Simulation summary

the amorphous Dy₀.₇La₀.₃O₁.₅/4H-SiC insulator-semiconductor interface was studied in r²SCAN (remark: a learned potential made the glass), where its gate dielectric density equals 7.508 g/cm^3 and its electronic contribution to the insulator's dielectric constant equals 3.966.
the amorphous Hf₀.₆Y₀.₄O₁.₈/Si insulator-semiconductor interface was studied in r²SCAN (remark: a learned potential made the glass; this method failed its lab check), where its gate dielectric density equals 7.385 g/cm^3 and its electronic contribution to the insulator's dielectric constant equals 3.933.
the amorphous Ga₀.₅Hf₀.₅O₁.₅N₀.₁₇/GaN insulator-semiconductor interface was studied in r²SCAN (remark: a learned potential made the glass), where its gate dielectric density equals 7.235 g/cm^3 and its electronic contribution to the insulator's dielectric constant equals 3.989.
Within r²SCAN, the amorphous SiO₂/SiGe₃ insulator-semiconductor interface (remark: a learned potential made the glass; this method failed its lab check) is found to have a gate dielectric density of 2.308 g/cm^3 and an electronic contribution to the insulator's dielectric constant of 2.179.
Within r²SCAN, the amorphous Sr₀.₇Ti₀.₃O₁.₃/Si insulator-semiconductor interface (remark: a learned potential made the glass; this method failed its lab check) is found to have a gate dielectric density of 3.965 g/cm^3 and an electronic contribution to the insulator's dielectric constant of 3.248.
Within r²SCAN, the amorphous ZnO₀.₈₆N₀.₁/Si insulator-semiconductor interface (remark: a learned potential made the glass; this method failed its lab check) is found to have a gate dielectric density of 5.099 g/cm^3 and an electronic contribution to the insulator's dielectric constant of 4.516.
Within r²SCAN, the amorphous Ta₀.₈Mg₀.₂O₂.₂/Si insulator-semiconductor interface (remark: a learned potential made the glass; this method failed its lab check) is found to have a gate dielectric density of 6.544 g/cm^3 and an electronic contribution to the insulator's dielectric constant of 3.766.
Within r²SCAN, the amorphous Be₀.₉Zr₀.₁O₁.₁/GaN insulator-semiconductor interface (remark: a learned potential made the glass) is found to have a gate dielectric density of 2.885 g/cm^3 and an electronic contribution to the insulator's dielectric constant of 2.925.
Within r²SCAN, the amorphous P₀.₇Si₀.₃O₂.₀₁N₀.₂₂/GaN insulator-semiconductor interface (remark: a learned potential made the glass) is found to have a gate dielectric density of 1.985 g/cm^3 and an electronic contribution to the insulator's dielectric constant of 2.076.
Within r²SCAN, amorphous Ba0.7La0.3O1.15 on GaN (remark: a learned potential made the glass) is found to have a gate dielectric density of 5.262 g/cm^3 and an electronic contribution to the insulator's dielectric constant of 3.659.
the amorphous Al₀.₆La₀.₄O₀.₉₁N₀.₃₉/GaN insulator-semiconductor interface was studied in r²SCAN (remark: a learned potential made the glass), where its gate dielectric density equals 4.478 g/cm^3 and its electronic contribution to the insulator's dielectric constant equals 3.876.
the amorphous Zr₀.₆La₀.₄O₁.₈/Si₃Ge insulator-semiconductor interface was studied in r²SCAN (remark: a learned potential made the glass; this method failed its lab check), where its gate dielectric density equals 5.689 g/cm^3 and its electronic contribution to the insulator's dielectric constant equals 4.387.
Within r²SCAN, amorphous Ti0.6Si0.4O2 on InGaAs2 (remark: a learned potential made the glass; this method failed its lab check) is found to have a gate dielectric density of 2.701 g/cm^3 and an electronic contribution to the insulator's dielectric constant of 3.243.
Within r²SCAN, the amorphous HfTiO₄/Ge insulator-semiconductor interface (remark: a learned potential made the glass; this method failed its lab check) is found to have a gate dielectric density of 6.182 g/cm^3 and an electronic contribution to the insulator's dielectric constant of 4.397.
Within r²SCAN, the amorphous Al₀.₆Zr₀.₄O₁.₇/Si insulator-semiconductor interface (remark: a learned potential made the glass; this method failed its lab check) is found to have a gate dielectric density of 4.009 g/cm^3 and an electronic contribution to the insulator's dielectric constant of 3.429.
the amorphous Sn₀.₈B₀.₂O₁.₃₈N₀.₃₅/4H-SiC insulator-semiconductor interface was studied in r²SCAN (remark: a learned potential made the glass), where its gate dielectric density equals 5.535 g/cm^3.